## YCr2O6 (P-31m), Mn substitutional on Cr (Mn_Cr), site fraction 1/6
vdW-DF results
mean density of states in a window of roughly ±0.4 eV centred on EF: 0.426 states/eV per atom
spin polarisation of the electronic states near the Fermi level: 99.85 %
net spin magnetic moment per cell: 10 μB
highest spin moment of any atom: 2.541 μB

## Ba2OHI (C2/m)
r2SCAN+D3(BJ)-ATM results
average electron effective mass: 1.17 m0